Simulation summary

At the evGW0@r2SCAN level, ordered Zn₀.₆₂₅Cd₀.₃₇₅Te in P1 shows a calculated band gap of 2.05 eV.
At the rVV10 level, an isolated sheet of ordered AgBr₀.₅Cl₁.₅ in Pm (2-layer-thick film) shows a calculated band gap of 0.00 eV.
At the HSE06 level, the (100) facet of V₄Al₃ in I4/mmm (7.8 Å thick film) shows a calculated band gap of 0.00 eV.
At the HSE06 level, Na₂ZnSnS₄ in I4̄2m shows a calculated band gap of 2.60 eV. When Na2ZnSnS4 (tetragonal, I-4) is measured, the band gap is 3.1 eV.